We ran DFT-r2SCAN on UVC2 in Pnma and found that its density is 10.93 g/cm³, its energy above competing phases is -41 meV/atom, its cohesive energy is 6.82 eV/atom and its states at Fermi level is 0.79 per eV per atom.